| Crystal | Space group | Case | Method | Remark | Electron effective mass m* [m_e] | measured |
|---|---|---|---|---|---|---|
| Sc2InAlN4 | Cmmm | +2% uniaxial strain along [100] | LAK | - | 0.36 | - |
| cubic TaBiBa$_{2}$O$_{6}$ | Fm$\bar{3}$m | at the lattice parameters of Pb$_{2}$BiTaO$_{6}$ | GGA-PBE | - | 0.84 | - |
| rhombohedral ordered In$_{0.4}$Sc$_{0.2}$Al$_{0.4}$N | R3m | - | r²SCAN | - | 0.24 | - |
| trigonal Ta$_{2}$SrBa$_{3}$O$_{9}$ | P$\bar{3}$m1 | +1.6% isotropic strain within the (11$\bar{2}$0) plane | GGA-PBEsol | - | 0.65 | - |
| rhombohedral mercury titanate | R$\bar{3}$c | under uniaxial strain of +1% in the [1$\bar{1}$00] direction | GGA-PBE | - | 0.43 | - |
| tetragonal VAlSe$_{4}$ | I$\bar{4}$ | - | GGA-PBEsol | doubtful: the gap is so narrow that the bands may be inverted | 0.70 | - |
| Cs2RbInF6 | Fm-3m | -1.5% uniaxial strain along [111] | GGA-PBEsol | - | 0.50 | - |
| SnSi3O8 | P2/m | -1.5% uniaxial strain along [001] | GGA-PBEsol | - | 0.41 | - |
| tetragonal HgZn$_{2}$SeTe$_{2}$ | I$\bar{4}$m2 | - | TASK | - | 0.11 | - |
| monoclinic HfSn$_{2}$Mg$_{2}$O$_{8}$ | C2/m | - | GGA-PBE | - | 0.35 | - |
| cubic hafnium orthosilicate | F$\bar{4}$3m | +2% isotropic strain within the (111) plane | GGA-PBE | - | 0.65 | - |
| vacancy-ordered double perovskite cesium hexachlorotitanate | - | pressure: 6 GPa | TPSS | - | 1.89 | - |
| tetragonal ordered In$_{0.2}$Ga$_{0.8}$P | I$\bar{4}$ | - | GGA-PBE | doubtful | 0.11 | - |
| orthorhombic silicon dioxide | Pna2$_{1}$ | under uniaxial strain of +1.2% in the [001] direction | PBE+D3(BJ) | - | 0.53 | SiO2 (amorphous): electron mass 0.5 m_e (film, tunnelling effective mass, thermally grown thin oxide, Fowler-Nordheim tunnelling) |
| monoclinic BiAlScLaO$_{6}$ | Pm | - | DFT-LDA | - | 1.01 | - |
| monoclinic AlSc$_{6}$N$_{7}$ | C2/m | - | GGA-PBE | doubtful: the gap is so narrow that the bands may be inverted | 0.25 | - |